With r²SCAN, we obtain for a crystalline TaW/a-Al₂O₃ gate stack, with 7 interfacial O atoms per nm² (remark: a learned potential made the glass; this method failed its lab check) an eWF of 4.568 eV. Calculations on largely disordered PtZr on amorphous ZrO2 with 7 O/nm² between them with r²SCAN (remark: a learned potential made the glass; this method failed its lab check) yield an eWF of 3.922 eV.